Calculated properties

1. LaAg$_{2}$Al$_{4}$Si [P4/nmm]: r²SCAN electrons per atom (filled shells, Al 3p) 2.2, band centre from the Fermi level (filled shells, Al 3p) -3.67 eV, electrons per atom (filled shells, Si 3p) 3.0, band centre from the Fermi level (filled shells, Si 3p) -3.47 eV
2. Rh$_{2}$HfGe [I4/mmm]: r²SCAN electrons per atom (filled shells, Rh 4d) 8.3, band centre from the Fermi level (filled shells, Rh 4d) -3.28 eV, electrons per atom (filled shells, Hf 5d) 3.0, band centre from the Fermi level (filled shells, Hf 5d) -3.64 eV, electrons per atom (filled shells, Ge 4s) 1.3, band centre from the Fermi level (filled shells, Ge 4s) -10.04 eV
3. Ni9InGa2 [P4/mmm]: r²SCAN electrons per atom (filled shells, Ga 4s) 1.3, band centre from the Fermi level (filled shells, Ga 4s) -7.42 eV, electrons per atom (filled shells, Ga 4p) 2.5, band centre from the Fermi level (filled shells, Ga 4p) -4.33 eV
4. Ni$_{3}$PtAl$_{4}$ [R3]: r²SCAN electrons per atom (filled shells, Ni 3d) 8.9, band centre from the Fermi level (filled shells, Ni 3d) -1.97 eV, electrons per atom (filled shells, Pt 5d) 9.0, band centre from the Fermi level (filled shells, Pt 5d) -4.47 eV, electrons per atom (filled shells, Al 3p) 2.3, band centre from the Fermi level (filled shells, Al 3p) -4.18 eV
5. BaAg$_{3}$Al$_{5}$ [Cmcm]: r²SCAN electrons per atom (filled shells, Ba 5p) 6.0, band centre from the Fermi level (filled shells, Ba 5p) -13.72 eV, electrons per atom (filled shells, Ag 4d) 9.7, band centre from the Fermi level (filled shells, Ag 4d) -5.92 eV, electrons per atom (filled shells, Al 3p) 2.4, band centre from the Fermi level (filled shells, Al 3p) -3.31 eV
6. La$_{3}$Y$_{3}$MgS$_{8}$ [R$\bar{3}$m]: r²SCAN electrons per atom (filled shells, La 5d) 2.0, electrons per atom (filled shells, La 4f) 0.2, band centre from the Fermi level (filled shells, La 4f) -3.00 eV, electrons per atom (filled shells, Y 4d) 2.0, electrons per atom (filled shells, S 3p) 4.7, band centre from the Fermi level (filled shells, S 3p) -4.52 eV
7. Sc$_{7}$Au$_{2}$Te$_{2}$ [Imm2]: r²SCAN electrons per atom (filled shells, Te 5p) 4.6, band centre from the Fermi level (filled shells, Te 5p) -4.44 eV
8. CaPt2SnSi [P4/nmm]: r²SCAN electrons per atom (filled shells, Si 3p) 3.0, band centre from the Fermi level (filled shells, Si 3p) -4.26 eV
9. Ti6TaPt5 [P2/m]: r²SCAN electrons per atom (filled shells, Ti 3d) 2.8, band centre from the Fermi level (filled shells, Ti 3d) -2.20 eV, electrons per atom (filled shells, Ta 5d) 4.3, band centre from the Fermi level (filled shells, Ta 5d) -1.62 eV, electrons per atom (filled shells, Pt 5d) 8.9, band centre from the Fermi level (filled shells, Pt 5d) -4.20 eV
10. AgGa$_{9}$Al$_{2}$ [C2/m]: r²SCAN electrons per atom (filled shells, Ag 4d) 9.7, band centre from the Fermi level (filled shells, Ag 4d) -5.51 eV, electrons per atom (filled shells, Ga 4s) 1.2, band centre from the Fermi level (filled shells, Ga 4s) -5.78 eV, electrons per atom (filled shells, Ga 4p) 1.9, band centre from the Fermi level (filled shells, Ga 4p) -4.16 eV
11. PdPtCu$_{2}$ [P4/mmm]: r²SCAN electrons per atom (filled shells, Pd 4d) 9.5, band centre from the Fermi level (filled shells, Pd 4d) -2.38 eV, electrons per atom (filled shells, Pt 5d) 9.2, band centre from the Fermi level (filled shells, Pt 5d) -2.82 eV, electrons per atom (filled shells, Cu 3d) 9.7, band centre from the Fermi level (filled shells, Cu 3d) -2.10 eV
12. La$_{6}$Zn$_{5}$Sn [Cmmm]: r²SCAN electrons per atom (filled shells, La 5d) 2.6, band centre from the Fermi level (filled shells, La 5d) -1.56 eV, electrons per atom (filled shells, La 4f) 0.2, band centre from the Fermi level (filled shells, La 4f) -0.93 eV, electrons per atom (filled shells, Zn 3d) 9.9, band centre from the Fermi level (filled shells, Zn 3d) -7.12 eV